Calculated properties

monoclinic Sr2Ag in C2/m, (001) facet, 22.5 Å film / r²SCAN / work function: 2.57 eV
monoclinic Ba2GeAs2 in P2_1/c, S incorporated on the As sublattice (SAs) (site 2 of 2), 1 in 16 / r²SCAN (remark: doubtful: a missing or small moment may come from starting with too little spin, or none) / substitutional energy: -0.73 eV
monoclinic Fe2PdPtTe8 in C2/m / TM / magnetic moment per atom: 0.13 μ_B/atom
Rh3Te8 in R-3, Br substituting for Te (4-fold site), 1 in 24 / AM05 (remark: doubtful: it includes the strain energy of another functional's geometry) / substitutional energy: 0.66 eV
tetragonal Sr2CaPd4In3 in P-4m2 / OFR2 / electronic DOS in a window of about ±0.4 eV centered on the Fermi energy: 0.546 states/eV per atom
tetragonal CaFeNiSi2 in I-4m2, (100) facet, 5.8 Å film / HSE / magnetic moment per atom: 0.50 μ_B/atom
VRu4Ge3 in I4/mmm / GGA-PBEsol / bulk modulus: 248 GPa
monoclinic Hf7TaC6N2 in Cm / r²SCAN+SOC / electronic DOS in a window of about ±0.4 eV centered on the Fermi energy: 0.202 states/eV per atom
triclinic CdAlCl4 in P-1, nanosheet, 2 layers / r²SCAN+rVV10 / theoretical bandgap energy: 3.37 eV
monoclinic Tl3InSc4O8 in Pm / SevenNet-l3i5+D3(BJ) (machine-learned potential) / polycrystalline shear wave velocity: 1.668 km/s / θ_D from the mean sound velocity: 213.1 K
orthorhombic V11Fe in Immm / r²SCAN / electronic DOS in a window of about ±0.4 eV centered on the Fermi energy: 1.315 states/eV per atom
rhombohedral MgCN2 in R-3m, (10-10) facet, 7.5 Å film / r²SCAN+rVV10 / work function: 4.33 eV
tetragonal Ag5Se4 in I4/m / BEEF-vdW (remark: doubtful: it includes the strain energy of another functional's geometry) / ΔH_f: 0.07 eV/atom
cubic MgAgCuIn in F-43m, (110) facet, 9.2 Å film / GGA-PBEsol (remark: doubtful: the cells may differ in a second way, such as a distortion that only some of them made, so their differences needn't come from the stated change) / surface energy: 0.85 J m-2
cubic Fe in Fm-3m, substitutional Li (LiFe), 1 in 27 / GGA-PBEsol (remark: doubtful: the cells may be in different spin or electronic states, so their differences needn't come from the stated change) / total spin moment per cell: 7.156 μ_B
cubic TaSn in P2_13, (001) facet, 10.8 Å film / HSE / electronic DOS in a window of about ±0.2 eV centered on the Fermi energy: 0.346 states/eV per atom
monoclinic Nb2WS5Se in Cm, nanosheet, 2 layers / r²SCAN (remark: doubtful) / work function: 6.15 eV
perovskite SmRhO3, (001) facet, 5.3 Å film / GGA-PBEsol / surface energy: 1.35 J m-2
CrB-type TaB, Ti incorporated on the Ta sublattice (TiTa), 1 in 14 / HISS+SOC / electronic DOS in a window of about ±0.4 eV centered on the Fermi energy: 0.131 states/eV per atom
monoclinic PdTe5 in P2/m, Pb incorporated on the Pd sublattice (PbPd), 1 in 4 / vdW-DF3-opt1 (remark: doubtful: it includes the strain energy of another functional's geometry) / substitutional energy: 0.87 eV
monoclinic Pb7Se5Te2 in C2/m, Ga incorporated on the Pb sublattice (GaPb) (site 1 of 4), 1 in 21 / HSE (remark: doubtful: it includes the strain energy of another functional's geometry) / substitutional energy: 1.24 eV
tetragonal Cs2AuH5 in I4mm, (100) facet, 12.4 Å film / HSE / extent of the slab's atomic coordinates along the surface normal: 11.47 Å / min. internuclear distance: 1.625 Å
SiO2, (10-11) slab, about 14 Å thick / N12 / valence band maximum below the vacuum level: 6.84 eV
monoclinic ZrPtSSe3 in Cm, nanosheet, 2 layers / r²SCAN+D3(BJ) (remark: doubtful) / harmonic mean of the directional hole effective masses: 0.361 m_e